Computed values

CaNi3Al2 (P6/mmm, hexagonal), neutral aluminum on the nickel site, pure-element reservoirs, 36-atom supercell; HSE06 (remark: doubtful: it includes the strain energy of another functional's geometry); ΔEf: 0.71 eV